{"formula": "TaTiSi2", "sg": "Cmmm", "xc": "PBEsol", "near-Fermi-level density of states (DOS, window half-width ≈ 0.4 eV) [states/eV per atom]": 0.540}
{"formula": "MoVS4", "sg": "P-6m2", "xc": "LDA", "near-Fermi-level density of states (DOS, window half-width ≈ 0.4 eV) [states/eV per atom]": 0.400, "maximum site-projected spin moment [Bohr magnetons]": 0.000}
{"formula": "ZrSn3AsTe7", "sg": "R-3m", "case": "intermediate pair", "xc": "r2SCAN", "near-Fermi-level density of states (DOS, window half-width ≈ 0.4 eV) [states/eV per atom]": 0.504}
{"formula": "tetragonal WSi2", "sg": "I4/mmm", "case": "neutral W vacancy, simulation box of 27 atoms", "xc": "PBE", "near-Fermi-level density of states (DOS, window half-width ≈ 0.4 eV) [states/eV per atom]": 0.168}
{"formula": "tetragonal ZrAl3", "xc": "SCAN", "near-Fermi-level density of states (DOS, window half-width ≈ 0.4 eV) [states/eV per atom]": 0.254}
{"formula": "hcp Au", "sg": "P6_3/mmc", "case": "substitutional Ni, 1 in every 36 substituted", "xc": "PBEsol", "near-Fermi-level density of states (DOS, window half-width ≈ 0.4 eV) [states/eV per atom]": 0.385}
{"formula": "RhO2", "sg": "P42/mnm", "case": "neutral H interstitial, 24-atom cell", "xc": "PBEsol", "near-Fermi-level density of states (DOS, window half-width ≈ 0.4 eV) [states/eV per atom]": 0.532}
{"formula": "B27-TiB", "case": "B-site N, 1 in every 16 substituted", "xc": "PBE", "near-Fermi-level density of states (DOS, window half-width ≈ 0.4 eV) [states/eV per atom]": 0.505}
{"formula": "WMoN2", "sg": "P63/mmc", "case": "neutral W vacancy, 32-atom cell", "xc": "PBEsol", "near-Fermi-level density of states (DOS, window half-width ≈ 0.4 eV) [states/eV per atom]": 0.344}
{"formula": "HfZrTa2O8", "sg": "Pm", "case": "neutral O vacancy (next to 1 Hf, 1 Ta and 2 Zr), simulation box of 24 atoms", "xc": "r2SCAN", "near-Fermi-level density of states (DOS, window half-width ≈ 0.4 eV) [states/eV per atom]": 0.324}
{"formula": "Ru5Pt3", "sg": "Pmm2", "case": "Pt-site Au (site 3 of 3), dopant: Au, 16.7%", "xc": "AM05", "near-Fermi-level density of states (DOS, window half-width ≈ 0.4 eV) [states/eV per atom]": 1.173}
{"formula": "TiMo2SnS8", "sg": "C2/m", "xc": "PBE", "near-Fermi-level density of states (DOS, window half-width ≈ 0.4 eV) [states/eV per atom]": 0.502}